Computed values

Calculations on CaS<sub>2</sub> (I4/mcm, #140) with r2SCAN meta-GGA yield a volumetric mass density of 2.745 g/cm³, an average nearest-neighbor distance of 2.381 Å, a unit-cell edge length a of 5.916 Å, a lattice parameter c of 7.203 Å and an avg. NN distance at the Ca site (8 neighbors) of 2.951 Å. Calculations on Zn<sub>3</sub>Se<sub>2</sub>Te (I-4m2, #119) with DFT (PBEsol) (remark: doubtful) yield a static dielectric constant ε<sub>0</sub> of 11.1. Calculations on BeInAlTe2Se2 (C2) with DFT (PBEsol) (remark: doubtful) yield an average high-frequency dielectric constant of 8.405 and an orientationally averaged refractive index in the long-wavelength limit of 2.899. With mTASK, we obtain for GeSbSe<sub>3</sub> (R-3, #148) a computed lowest direct bandgap of 0.620 eV. Calculations on C15b Laves phase MgCu<sub>4</sub>Sn (+1% biaxial strain parallel to (001)) with DFT (PBEsol) yield a lowest optical-branch frequency at the BZ center (negative for an imaginary mode) of 71.20 1/cm. With PET-OMAD-S (machine-learned potential), we obtain for Sc<sub>2</sub>C<sub>3</sub>N<sub>6</sub> (C2/m, #12) (remark: without LO-TO splitting) a highest-frequency Γ mode without LO–TO splitting of 2093 1/cm. With r2SCAN meta-GGA, we obtain for Au<sub>2</sub>CdSiSe<sub>3</sub>Te (Cm, #8) an electron effective mass m* of 0.15 mₑ. With PBEsol+SOC, we obtain for BaNi<sub>2</sub>Sn<sub>2</sub>O<sub>7</sub> (I4/mmm, #139) (remark: not the ground state) a magnetic moment of 0.32 μB per atom. Calculations on MgCdZnSe3 (R3m) with HSE06 hybrid DFT yield a computed electronic band gap of 2.13 eV. With SevenNet-0 (machine-learned potential), we obtain for MAX-phase Hf<sub>2</sub>SnN a lowest optical-branch frequency at the BZ center (negative for an imaginary mode) of 34.34 1/cm. With DFT (PBEsol), we obtain for K2LaBiTe4 (P2/m) an incompressibility of 27 GPa. Calculations on RbZnAs (P6<sub>3</sub>/mmc, #194) with HSE06 hybrid DFT yield an E<sub>form</sub> of -0.53 eV per atom. With HSE06 hybrid DFT, we obtain for NiIn<sub>2</sub> (Fm-3m, #225) (-1% biaxial strain parallel to (001)) an average volume per atom of 19.2 Å3/atom. With DFT-LDA, we obtain for Mg<sub>3</sub>Zr<sub>2</sub> (R-3m, #166) (+3% biaxial strain parallel to (0001)) a N(E) within ~0.2 eV of E<sub>F</sub> of 0.717 states/eV per atom, an elastic strain energy of 12.30 meV per atom and a half-trace of the in-plane stress tensor (compression negative) of 3.088 GPa. With PBEsol+D3(BJ), we obtain for ordered Ba<sub>2</sub>SnSe<sub>0.5</sub>S<sub>3.5</sub> (P1, #1) (remark: doubtful) a harmonic mean of the directional hole effective masses of 0.627 mₑ. Calculations on Ba2MgB2O6 (C2/m) with PBEsol+D3(BJ) (remark: doubtful: it includes the strain energy of another functional's geometry) yield an E<sub>form</sub> of -2.96 eV per atom.